rhombohedral AlLaO₃ (R3̄c, no. 167), silicon substituting for aluminum neighboring nitrogen substituting for oxygen, charge +1, C1 symmetry by RPBE at r2SCAN's lattice -> average Si–O bond length over 5 bonds to the defect Si 1.825 Å, N–Si bond length at the defect 1.833 Å